Computed values

At the DFT-PBEsol level, SrLaFeO$_{4}$ (strontium lanthanum iron oxide) (space group Cmcm) (remark: doubtful: it includes the strain energy of another functional's geometry) shows a formation energy per atom of -2.61 eV atom⁻¹.

According to DFT-PBE, a sheet of AlBrCuP (strained +1% along both in-plane axes) has a mean NN distance of 2.365 angstrom, an out-of-plane distance between the outermost atoms of 3.670 angstrom, a min. Al–1NN distance of 2.221 angstrom and a maximum distance from Al to its first-shell neighbors of 2.221 angstrom.

At the DFT-PBEsol level, a sheet of InSSbTe$_{2}$ (remark: without LO-TO splitting) shows a top zone-centre optical mode of 230 cm-1.

At the DFT-PBEsol level, LiAgH$_{2}$ (lithium silver hydride) (space group Pmn2$_{1}$) shows a conduction-band effective mass of 0.25 m_e.

At the DFT (r2SCAN) level, B$_{2}$NP (space group Pmm2) shows a conduction-band effective mass of 0.66 m_e.

At the GFN1-xTB (tight binding) level, NbS$_{2}$Se$_{2}$W (space group P3m1) (remark: doubtful: it relaxed to a cell whose proportions differ from the given one's by over 8%; without LO-TO splitting) shows a top zone-centre optical mode of 407 cm-1.

At the rev-vdW-DF2 level, Bi$_{2}$Ge$_{2}$Te$_{5}$ (space group R3m) (-0.5% biaxial strain parallel to (0001)) shows a calculated energy band gap of 0.17 eV.

According to PBE+D3(BJ), BiSbSeTe$_{2}$ (space group Cm) (+1% biaxial strain parallel to (001)) has a total energy per atom referenced to zero strain of 1.040 meV atom⁻¹ and an average in-plane stress (σ$_{xx}$ + σ$_{yy}$)/2 (tensile > 0) of 0.537 GPa.

At the PBE+D3(BJ) level, GaAlN2 (space group P3m1) (+1% uniaxial strain along [0001]) shows a conduction-band effective mass of 0.24 m_e.

At the DFT (r2SCAN) level, Hf$_{3}$C$_{2}$ (hafnium carbide) (space group P6$_{3}$/mmc) (pressure: 3 GPa) shows a N(E) within ~0.2 eV of E$_{F}$ of 0.242 states/eV per atom.

According to DFT-PBEsol, Zr3Mo2N5 (space group R-3m) (-1% biaxial strain in the (0001) plane) has a volume per atom of 10.9 Å³ per atom.

At the DFT-PBE level, Ta$_{2}$NbC$_{3}$ (tantalum niobium carbide) (space group C2/m) (uniaxial strain ∥ [001]: +1.6%) shows a N(E) within ~0.4 eV of E$_{F}$ of 0.337 states/eV per atom, a total energy per atom referenced to zero strain of 4.062 meV atom⁻¹ and a uniaxial tensile stress (negative in compression) of 7.676 GPa.